DFT results

trigonal Zr$_3$C$_2$N in P$\bar{3}$m1, B interstitial defect ($\mathrm{B_{i}}$); DFT-r2SCAN; binding energy E$_b$ of one inserted B atom: -3.19 eV; effective volume of one added boron atom: 6.9 Å3; Δμ$_{tot}$ of the cell upon incorporation of a single B atom: 0.00 Bohr magnetons